PBEsol gives HgPbSe2 [P-4m2] ((110) plane strained biaxially by +3%, remaining dimensions unchanged) a total energy per atom referenced to zero strain of 15.39 meV atom⁻¹ and a mean biaxial stress (tension positive) of 2.293 GPa.